Calculated properties

ZnC2O4N4H6 (Pc) | r²SCAN+rVV10 | ρ 2.58 g/cm^3 | ΔE vs. competing phases 122 meV atom⁻¹ | cohesion energy 4.32 eV per atom
BN4Zr5 (#87) | DFT-r2SCAN | width of the spectral range with hyperbolic behavior 0.00 eV | C* (CIE L*C*h) 11 | CIELAB lightness 64 | a* 9 | colour coordinate b* 7 | lowest plasma energy Ep over electric-field directions 5.28 eV
Ca5Al5Sn (P-6m2) | DFT-r2SCAN | ρ 2.72 g/cm^3 | ΔE vs. competing phases 26 meV atom⁻¹ | cohesion energy 3.31 eV per atom | DOS at EF 0.37 per eV per atom
B2 nickel monoaluminide (#221), wavelength: 555, thickness: 200 | PBEsol, for the best-conducting or the mean polarisation (remark: above a zero of ε1 at 1.80 eV that is too damped to count) | lowest plasmon energy (best-conducting or mean polarization) 17.39 eV
Ni2SbTe (#187) | DFT-r2SCAN | E_f -0.20 eV per atom
Ga2O6Sr3 (#148) | r²SCANh (remark: without LO-TO splitting) | maximum zone-center phonon frequency (no LO-TO splitting) 819 cm-1
Zn(N3)2 (C2) | r²SCAN with independent particles and HSE06's gap, where absorption reaches 1 per μm (remark: by direct transitions alone, 0.26 eV above the indirect gap) | optical absorption edge taken at α = 1 μm⁻¹ 5.25 eV
Sc3MgN (Pm-3m) | Meep, on r²SCAN | photomask dense-line image contrast 94.1 % | mask ΔBF between two pitches 12.0 nm
CdSr4Tl3 (#139) | r²SCAN+rVV10 | ρ 6.82 g/cm^3 | ΔE vs. competing phases -2 meV atom⁻¹ | cohesion energy 2.50 eV per atom | DOS at EF 0.42 per eV per atom
orthorhombic perovskite bismuth indate (#33) | r²SCAN, on the structure from r²SCANh | ε∞ (r2SCAN) 5.37
Bi4STe5 (#166), temperature: 600, bands: hse06, carriers: holes, doping: 19 | phonons at Γ and the response to a field (r²SCAN+rVV10) | total (electronic + ionic) dielectric constant passed to AMSET 69.7 | effective energy of the polar optical phonons 19 meV
CuLi2Sn2 (#141), (101)-oriented surface | r²SCAN+rVV10 | WF 3.82 eV
GaYZn (#194) | DFT-r2SCAN | bulk modulus B0 80 GPa
2H-CuO2Y | DFT-r2SCAN | ρ 5.00 g/cm^3 | ΔE vs. competing phases 20 meV atom⁻¹ | cohesion energy 6.02 eV per atom
calcium cyanamide (#166) | DFT-HSE06 | calculated bandgap 4.82 eV
Zn4SeS3 (Pmn21) | HSEsol | calculated min. direct gap 3.09 eV | calculated E_gap with SO coupling 3.03 eV | ρ 4.52 g/cm^3 | ΔE vs. competing phases 6 meV atom⁻¹